Calculations on Eu on Sb's site in Sb2O3 [Pccn] with r2SCAN with HSE06 band edges (remark: further charges may be stable) yield an unpaired electron number in the q = 0 state of 6 and an unpaired electron number in the q = -1 state of 7.
With r2SCAN with HSE06 band edges, we obtain for a native O interstitial in Bi2Si2O7 [C2/m, no. 12] an unpaired electron number in the q = +1 state of 1, an unpaired electron number in the q = 0 state of 0.00, an unpaired electron number in the q = -1 state of 1 and an unpaired electron number in the q = -2 state of 0.00.
With r2SCAN with HSE06 band edges, we obtain for a La-on-Sr antisite defect in SrLaGa3O7 [Cmm2, no. 35] an unpaired electron number in the q = +1 state of 0.00, an unpaired electron number in the q = 0 state of 1 and an unpaired electron number in the q = -1 state of 0.00.
Calculations on H on O's site in α-Al2O3 [R-3c] with r2SCAN with HSE06 band edges (remark: further charges may be stable) yield an unpaired electron number in the q = +1 state of 0.00, an unpaired electron number in the q = 0 state of 1 and an unpaired electron number in the q = -1 state of 0.00.
Calculations on Se on Cd's site in Cd2OSe [I-42d] with r2SCAN with HSE06 band edges (remark: further charges may be stable) yield an unpaired electron number in the q = +2 state of 0.00 and an unpaired electron number in the q = +1 state of 1.
Calculations on a Fe interstitial defect in monoclinic Ga2O3 with r2SCAN with HSE06 band edges (remark: further charges may be stable) yield an unpaired electron number in the q = +4 state of 2, an unpaired electron number in the q = +3 state of 5, an unpaired electron number in the q = +2 state of 4 and an unpaired electron number in the q = +1 state of 3.
Calculations on Si-site P in SiSe2 [I-42d, no. 122] with r2SCAN+rVV10 with HSE06 band edges (remark: further charges may be stable) yield an unpaired electron number in the q = +1 state of 0.00, an unpaired electron number in the q = 0 state of 1, an unpaired electron number in the q = -1 state of 0.00 and an unpaired electron number in the q = -3 state of 0.00.
With r2SCAN with HSE06 band edges, we obtain for F-site S in alpha-AlF3 [R-3c, no. 167] (remark: further charges may be stable) an unpaired electron number in the q = +3 state of 0.00, an unpaired electron number in the q = +2 state of 1, an unpaired electron number in the q = +1 state of 0.00, an unpaired electron number in the q = 0 state of 1 and an unpaired electron number in the q = -1 state of 0.00.
Calculations on a Sb-on-Mg antisite defect in wurtzite-derived Mg2SbN3 [Cmc21, no. 36] with r2SCAN with HSE06 band edges (remark: further charges may be stable) yield an unpaired electron number in the q = +3 state of 0.00, an unpaired electron number in the q = +2 state of 1 and an unpaired electron number in the q = +1 state of 0.00.
With r2SCAN with HSE06 band edges, we obtain for Mg-site Li in Bi2Mg4O9 [P-3c1, no. 165] (site 4d at 1/3 2/3 0.31) an unpaired electron number in the q = +2 state of 1, an unpaired electron number in the q = +1 state of 0.00, an unpaired electron number in the q = 0 state of 1 and an unpaired electron number in the q = -1 state of 0.00.
Calculations on Ti on As's site in TiAs2O7 [C2/c] with r2SCAN with HSE06 band edges yield an unpaired electron number in the q = +2 state of 1, an unpaired electron number in the q = +1 state of 0.00 and an unpaired electron number in the q = -1 state of 0.00.
Calculations on O vacancy in C18H32CdN6O8 [C2] (site 4c at 0.04 0.62 0.17) with r2SCAN+rVV10 with HSE06 band edges yield an unpaired electron number in the q = +2 state of 0.00, an unpaired electron number in the q = +1 state of 1, an unpaired electron number in the q = 0 state of 0.00 and an unpaired electron number in the q = -1 state of 1.
With r2SCAN with HSE06 band edges, we obtain for a Ca-on-Cs antisite defect in fluoroperovskite CsCaF3 an unpaired electron number in the q = +1 state of 0.00, an unpaired electron number in the q = 0 state of 1 and an unpaired electron number in the q = -1 state of 0.00.
Calculations on N-site C in antiperovskite Ca3BiN [Pm-3m, no. 221] with r2SCAN with HSE06 band edges yield an unpaired electron number in the q = +1 state of 2, an unpaired electron number in the q = 0 state of 1 and an unpaired electron number in the q = -1 state of 0.00.
With r2SCAN with HSE06 band edges, we obtain for N on O's site in BaAl4O7 [Pmn21] (site 4b at 0.22 0.86 0.33) an unpaired electron number in the q = +3 state of 0.00, an unpaired electron number in the q = +2 state of 1, an unpaired electron number in the q = +1 state of 0.00, an unpaired electron number in the q = 0 state of 1 and an unpaired electron number in the q = -1 state of 0.00.
Calculations on O-site N in cubic La2O3 with r2SCAN with HSE06 band edges yield an unpaired electron number in the q = +3 state of 0.00, an unpaired electron number in the q = +2 state of 1, an unpaired electron number in the q = +1 state of 0.00, an unpaired electron number in the q = 0 state of 1 and an unpaired electron number in the q = -1 state of 0.00.
With r2SCAN+rVV10 with HSE06 band edges, we obtain for Cl on O's site in C4H4BrN2NaO3 [C2/c] (site 8f at 0.15 0.36 0.86) an unpaired electron number in the q = +1 state of 0.00, an unpaired electron number in the q = 0 state of 1 and an unpaired electron number in the q = -1 state of 0.00.
Calculations on Si on Sb's site in Mg2GaSbN4 [Pmn21] with r2SCAN with HSE06 band edges (remark: further charges may be stable) yield an unpaired electron number in the q = 0 state of 1 and an unpaired electron number in the q = -1 state of 0.00.
With r2SCAN with HSE06 band edges, we obtain for a H interstitial defect in LaPdSbO6 [P312, no. 149] an unpaired electron number in the q = +1 state of 0.00, an unpaired electron number in the q = 0 state of 1 and an unpaired electron number in the q = -1 state of 0.00.
With r2SCAN+rVV10 with HSE06 band edges, we obtain for a Ba-on-Hg antisite defect in BaHgSe2 [Pmc21, no. 26] (site 2b at 0.5 0.14 0.51) an unpaired electron number in the q = +1 state of 1 and an unpaired electron number in the q = 0 state of 0.00.
Calculations on O-site N in Bi6WO12 [R-3, no. 148] (site 18f at 0.04 0.17 0.88) with r2SCAN+rVV10 with HSE06 band edges yield an unpaired electron number in the q = +3 state of 0.00, an unpaired electron number in the q = +2 state of 1, an unpaired electron number in the q = +1 state of 0.00 and an unpaired electron number in the q = -1 state of 0.00.
With r2SCAN with HSE06 band edges, we obtain for Ca-site Li in orthorhombic CaSiN2 (site 8c at 0.24 0.51 0.57) (remark: further charges may be stable) an unpaired electron number in the q = 0 state of 1 and an unpaired electron number in the q = -1 state of 0.00.
Calculations on a missing O atom in Li3NbO4 [I-43m, no. 217] (site 24g at 0.12 0.12 0.64) with r2SCAN with HSE06 band edges (remark: further charges may be stable) yield an unpaired electron number in the q = +2 state of 0.00, an unpaired electron number in the q = +1 state of 1 and an unpaired electron number in the q = 0 state of 0.00.
Calculations on Sb-site W in BiSnSbO6 [P-31c, no. 163] with r2SCAN with HSE06 band edges (remark: further charges may be stable) yield an unpaired electron number in the q = +1 state of 0.00 and an unpaired electron number in the q = 0 state of 1.